Simulation summary

formula; system; functional; remark; result
reaction Ir(C2H4)2(Cp)* → Ir(C2H4)2* + (Cp)* on Ir(111) precovered with 7.4 O per nm²; cell cross-section 1.61 nm^2; optB88-vdW//rev-vdW-DF2; "the same calculation in rev-vdW-DF2 missed its lab check on clean surfaces' barriers; the barrier may be far too high, as the path may not begin at the reactant's lowest pose; DFT didn't follow the whole path"; activation energy (Ea) relative to the adsorbed reactant state 1.52 eV
acetylacetonate loss Rh(acac)(CO)2* → Rh(CO)2* + acac* over Rh(211) carrying a preadsorbed H layer of 11.2 per nm²; 1.78 nm² cell, acac: acetylacetonate; rev-vdW-DF2; this method missed its lab check on clean surfaces' barriers; "activation energy (Ea) relative to the adsorbed reactant state 0.36 eV; ETS − E(gas-phase reactant) -2.65 eV; transition-state destabilisation relative to the clean surface, both energies referenced to the gas (positive = less stable) 1.14 eV"
elementary step MoOCl3* → MoCl3* + O* on Cl-covered Mo(110) with 8.0 preadsorbed Cl atoms per nm²; cell cross-section 1.12 nm^2; r2SCAN+rVV10//rev-vdW-DF2; "the same calculation in rev-vdW-DF2 missed its lab check on clean surfaces' barriers; the layer rearranges into a higher form than its reference, and a lower one may exist"; "activation energy (Ea) relative to the adsorbed reactant state 0.94 eV; ETS − E(gas-phase reactant) -0.09 eV; transition-state destabilisation relative to the clean surface, both energies referenced to the gas (positive = less stable) 5.10 eV"